According to r²SCAN, Ti5TaSb2 (P-4m2) (+2% uniaxial strain along [001], other dimensions held) has an E_strained − E_unstrained of 4.611 meV per atom and a uniaxial normal stress (compression negative) of 4.332 GPa.